DFT results

Pd4AuCu3 (P4/mmm), Ni substituting for Cu (site 2 of 3), 1 in 12 by vdW-DF-C09 => electronic DOS in a window of about ±0.4 eV centered on the Fermi energy 0.889 states/eV per atom, DOS spin polarization near EF -7.72 %, M_tot per cell 1.009 μ_B, largest local spin magnetic moment μ_spin 0.620 μ_B
orthorhombic HfTi5CuTe2 (Amm2) by vdW-DF2 => electronic DOS in a window of about ±0.4 eV centered on the Fermi energy 0.875 states/eV per atom
L12 VCo3, substitutional hafnium on the vanadium site (Hf(V)), 12.5% Hf by DFT-PBEsol => electronic DOS in a window of about ±0.4 eV centered on the Fermi energy 1.072 states/eV per atom
tetragonal TaNbW4Mo2 (P-4m2), substitutional zirconium on the tungsten site (Zr(W)) (site 1 of 3), 12.5% Zr by v2-sregTM => electronic DOS in a window of about ±0.4 eV centered on the Fermi energy 0.581 states/eV per atom
ScIn2Hf4N7 (C2/m), neutral In vacancy, 28-atom cell by DFT (r2SCAN) => electronic DOS in a window of about ±0.4 eV centered on the Fermi energy 0.199 states/eV per atom
VRh3 (Pm-3m), Au substituting for Rh, 1 in 24 by hybrid DFT (HSE06) => electronic DOS in a window of about ±0.4 eV centered on the Fermi energy 0.455 states/eV per atom
ScNbRuRh (F-43m), neutral Sc-on-Ru antisite, 32-atom cell by vdW-DF2 => electronic DOS in a window of about ±0.4 eV centered on the Fermi energy 0.881 states/eV per atom
post-perovskite calcium iridate by r²SCAN+rVV10 => electronic DOS in a window of about ±0.4 eV centered on the Fermi energy 0.508 states/eV per atom